First-principles data

With DFT-r2SCAN, we obtain for TaPt2 in Immm, #71 a lattice constant a of 2.840 Å, a lattice constant b of 3.918 Å, a lattice constant c of 8.545 Å, a density of 19.95 g/cm³ and a mean distance to the nearest neighbour of 2.794 Å.